Ba4In6O13 (Iba2), electrons; r²SCAN+SOC (remark: The undoped crystal's own electrons and holes change the coefficient by 10 μV/K or more up to 10¹⁸ per cm³ at 900 K, and the second set's often at heavier doping and lower temperature too. Those values hang on the gap, and on giving electrons and holes the same relaxation time. r2SCAN usually makes a gap too narrow. HSE06 gives these bands a gap of 1.65 eV); Seebeck coefficient at 600 K (doping 1e+18 per cm³): -424 μV/K; Seebeck coefficient at 600 K (doping 1e+19 per cm³): -232 μV/K; Seebeck coefficient at 600 K (doping 1e+20 per cm³): -82 μV/K
1T-zirconium disulfide; r²SCAN+SOC (remark: The undoped crystal's own electrons and holes change the coefficient by 10 μV/K or more up to 10¹⁸ per cm³ at 900 K, and the second set's often at heavier doping and lower temperature too. Those values hang on the gap, and on giving electrons and holes the same relaxation time. r2SCAN usually makes a gap too narrow. HSE06 gives these bands a gap of 1.66 eV); undoped carriers of each sign (600 K): 2.9e+15 per cm³; undoped carriers of each sign (900 K): 2.3e+17 per cm³
Ba3Mn2HfO9 (P63/mmc, hexagonal), 300 K; r²SCAN+U; lattice thermal conductivity: 6.2 W/(m K); isotopically pure lattice thermal conductivity: 6.3 W/(m K); lattice thermal conductivity in 100 nm grains: 3.8 W/(m K); lattice thermal diffusivity: 2.5 mm²/s; isochoric heat capacity: 2.49 MJ/(m³ K); heat capacity weighted anharmonic linewidth percent of frequency: 1.3
Ba3SiS5 (I4/mcm, tetragonal), holes in the valence band; HSE06+SOC; Seebeck coefficient at 900 K (doping 1e+18 per cm³): 689 μV/K; Seebeck coefficient at 900 K (doping 1e+19 per cm³): 491 μV/K; Seebeck coefficient at 900 K (doping 1e+20 per cm³): 300 μV/K; Seebeck coefficient at 900 K (doping 1e+21 per cm³): 134 μV/K
Sr6CaSn(BO3)6 (R-3, rhombohedral); r²SCAN; vibrational free energy (50 K): 87 meV/atom; vibrational free energy (100 K): 86 meV/atom; vibrational free energy (200 K): 76 meV/atom; vibrational free energy (298 K): 60 meV/atom; vibrational free energy (600 K): -22 meV/atom; vibrational free energy (1000 K): -183 meV/atom
CaFe4Al8 (I4/mmm); r²SCAN; highest mode slope: 6.0 cm-1/GPa; highest mode Gruneisen parameter: 1.58; least Gruneisen parameter of modes from 50 cm-1: 0.36; bulk modulus: 100 GPa
ordered Mg0.5Cd0.5S (R3m, rhombohedral), n-type conduction; HSE06+SOC; Seebeck coefficient at 600 K (doping 1e+18 per cm³): -391 μV/K; Seebeck coefficient at 600 K (doping 1e+19 per cm³): -202 μV/K; Seebeck coefficient at 600 K (doping 1e+20 per cm³): -65 μV/K
Cu2InBS4 (I-4, tetragonal); r²SCAN; band gap's slope at 300 K: -0.45 meV/K; band gap's zero point shift: -125 meV; band gap's shift at 300 K: -209 meV; band gap's change from 0 to 300 K: -84 meV; mean electronic permittivity: 7.70
LaNi2B2C (I4/mmm); r²SCAN; nearest neighbours (B–C): 1.49 Å; nearest neighbours (Ni–B): 2.12 Å; nearest neighbours (La–C): 2.67 Å
chalcopyrite CuBSe2; r²SCAN; highest polar longitudinal frequency: 595 cm-1
cesium tetraiodozincate (Pnma, orthorhombic); r²SCAN+rVV10 (remark: without LO-TO splitting); highest zone-center phonon: 189 cm-1
BaEu2PtO5 (P-4b2); r²SCAN; formation energy: -2.6 eV/atom